DFT results

Crystal; Case; Functional; Remark; Zn 1s BE shift (initial state only) vs. mean Zn BE of the defect-free film [eV]; Zn 1s binding energy shift without final-state effects, relative to the same atom in the absence of the defect [eV]
amorphous InGaZnO4 (cooled at 3 K/ps); "Zn atom (bonded to 4 O and 1 H; to 4 O without the defect; 1.78 Å from the defect) at interstitial H (charge -1; as H on metal; nearest metals Ga at 1.7 Å, Zn at 1.8 Å, Ga at 2.5 Å, In at 2.9 Å and In at 3.2 Å)"; r²SCAN; "not checked against measurements; a learned potential made the glass; usually not the lowest form at this charge; without the cell's charged background, about 0.2 eV higher per unit of positive charge; with the core hole its sign may differ"; -0.31; -0.19